At the SevenNet-0 (machine-learned potential) level, MoNi in P4/mmm (remark: doubtful: it relaxed to a cell whose proportions differ from the given one's by over 8%) shows an elastic stiffness c11 of 359.5 GPa, an elastic stiffness c12 of 171.0 GPa, an elastic stiffness c13 of 211.3 GPa, an elastic stiffness c33 of 316.1 GPa and an elastic stiffness c44 of 78.82 GPa.